Calculated properties

| crystal | symmetry | system | method | remark | lowest plasmon energy for the electric field along the most conductive direction or averaged over directions [eV] |
|---|---|---|---|---|---|
| Ta2Zn3Al14Ge | R-3m, no. 166 | - | r2SCAN, for the best-conducting or the mean polarisation | - | 16.52 |
| Li2PtIn | P4/nmm, no. 129 | - | r2SCAN, for the best-conducting or the mean polarisation | - | 11.58 |
| Zn6ScHfN6 | P-3m1 | - | r2SCAN, for the best-conducting or the mean polarisation | - | 1.18 |
| V2GeC | P63/mmc | wavelength: 1000, thickness: 10 | r2SCAN, for the best-conducting or the mean polarisation | above a zero of ε1 at 0.53 eV that is too damped to count | 21.41 |
| dicobalt carbide | Pnnm, no. 58 | - | r2SCAN, for the best-conducting or the mean polarisation | above a zero of ε1 at 0.27 eV that is too damped to count | 13.05 |
| Na4Li8Sn3Sb | P63mc | - | r2SCAN, for the best-conducting or the mean polarisation | above a zero of ε1 at 1.02 eV that is too damped to count | 11.10 |
| 2H-TaS2 | P63/mmc | - | r2SCAN, for the best-conducting or the mean polarisation | - | 1.12 |
| MgCuSn | F-43m, no. 216 | - | r2SCAN, for the best-conducting or the mean polarisation | - | 2.03 |
| Mg3Ti3O2N4 | P-3m1, no. 164 | - | r2SCAN, for the best-conducting or the mean polarisation | - | 1.84 |
| Cu5HgSn2Te4Se4 | P-42m, no. 111 | wavelength: 633, thickness: 10 | r2SCAN, for the best-conducting or the mean polarisation | above a zero of ε1 at 0.77 eV that is too damped to count | 15.46 |
| CaLuHf2N4 | Imma | - | r2SCAN, for the best-conducting or the mean polarisation | - | 1.87 |
| YMg3Hf12C4N12 | Im-3m, no. 229 | - | r2SCAN, for the best-conducting or the mean polarisation | - | 2.02 |
| CsCr3S3 | Fmmm | - | r2SCAN, for the best-conducting or the mean polarisation | - | 1.46 |
| Al3CrZr24N32 | I4/mmm, no. 139 | - | r2SCAN, for the best-conducting or the mean polarisation | - | 1.94 |
| Na5Ca3SbN | P4mm, no. 99 | wavelength: 800, thickness: 10 | r2SCAN, for the best-conducting or the mean polarisation | above a zero of ε1 at 2.12 eV that is too damped to count | 7.15 |
| AlHf4S8 | F-43m | - | r2SCAN+rVV10, for the best-conducting or the mean polarisation | above a zero of ε1 at 0.30 eV that is too damped to count | 20.34 |
| Cu3Se4 | P-3m1, no. 164 | - | r2SCAN+rVV10, for the best-conducting or the mean polarisation | above a zero of ε1 at 3.04 eV that is too damped to count | 18.17 |
| LiYSnBi | P4/nmm, no. 129 | wavelength: 1550, thickness: 10 | r2SCAN, for the best-conducting or the mean polarisation | above a zero of ε1 at 1.99 eV that is too damped to count | 13.71 |
| Mo2C8O2NCl4 | Amm2, no. 38 | - | r2SCAN, for the best-conducting or the mean polarisation | - | 2.51 |
| Ge5AsTe4 | I4/mmm, no. 139 | - | r2SCAN+rVV10, for the best-conducting or the mean polarisation | above a zero of ε1 at 0.72 eV that is too damped to count | 5.69 |
| Ti4CN3 | R-3m, no. 166 | - | r2SCAN, for the best-conducting or the mean polarisation | above a zero of ε1 at 2.12 eV that is too damped to count | 12.52 |
| Zr7Se12 | P-31m | - | r2SCAN, for the best-conducting or the mean polarisation | above a zero of ε1 at 0.88 eV that is too damped to count | 19.00 |
| Ba5Bi6O18 | P321 | - | r2SCAN, for the best-conducting or the mean polarisation | - | 1.68 |
| CaMgSi4 | Immm | - | r2SCAN, for the best-conducting or the mean polarisation | above a zero of ε1 at 3.16 eV that is too damped to count | 15.34 |